First-principles data

With PET-MAD-S 1.6 (machine-learned potential), we obtain for Ta4AuC2As (space group P-6m2, hexagonal) an enthalpy of formation of -0.60 eV atom⁻¹.
In experiments on HfSb (P213), a = 5.59 Å (FeSi type (B20)). Calculations on HfSb (space group P213, cubic) with PBEsol yield a mass per unit volume of 11.59 g/cm^3, an average nearest-neighbor distance of 2.894 Å, a unit cell dimension a of 5.562 Å and an average of the 13 shortest interatomic distances from the Hf site of 3.183 Å.
With HSE06, we obtain for LaPdPtGe2 (space group C2, monoclinic) (remark: doubtful: it includes the strain energy of another functional's geometry) an energy relative to the ordered I-4m2 structure of 0.642 meV atom⁻¹.
With LDA, we obtain for MoReS4 (space group P-3m1, trigonal) (at 0.5 GPa) a calculated E_gap of 0.00 eV.
With SCAN, we obtain for SrCrF6 (space group Fm-3m, cubic) (remark: doubtful: it includes the strain energy of another functional's geometry) an enthalpy of formation of -3.30 eV atom⁻¹.
With PBEsol+DMFT, we obtain for CuS2C2O6F6 (space group P-1, triclinic) (-0.5% uniaxial strain along [010]) a largest persistent d-electron local moment in the paramagnet of 0.953 μB and a maximum equal-time d-shell moment of 0.982 μB.
Calculations on Cs3AuGe4 (space group Pmmn, orthorhombic) with r2SCAN (remark: doubtful) yield a directional harmonic mean hole mass ⟨1/mh*⟩⁻¹ of 0.479 m₀.
Calculations on Li3Ge (space group Fm-3m, cubic) with GAM yield a density of states within about 0.2 eV of the Fermi energy of 0.319 states/eV per atom and a mean Fermi speed of 8.150 10⁵ m/s.
With r2SCAN, we obtain for Sn8Se5STe2 (space group F222) a mean atomic volume of 28.2 Å^3/atom.
With PBEsol, we obtain for chalcopyrite CuInTe2 (+2% biaxial strain in the (001) plane, other dimensions held) a strain energy of 7.361 meV atom⁻¹ and an average in-plane stress (tensile positive) of 1.982 GPa.
Calculations on NaZrPO5 (space group C2/c, monoclinic) with GAM (remark: doubtful) yield a directional harmonic mean hole mass ⟨1/mh*⟩⁻¹ of 0.906 m₀.
Calculations on La2Zn5Sn3 (space group P-4m2, tetragonal) with HSE06 yield a density of states within about 0.2 eV of the Fermi energy of 0.195 states/eV per atom.